Simulation summary

Formula & Symmetry & System & Method & Chlorine adsorption energy in the random phase approximation [eV] \\
\hline
tin molybdenum oxide (SnMoO$_2$) & C2/m & (0 0 1) slab, sites: 1 & RPA, on RPBE's structures & -1.19 \\
tungsten aluminum silicide (W$_2$AlSi$_3$) & P4mm & (0 0 1) slab, sites: 1 & RPA, on RPBE's structures & -2.06 \\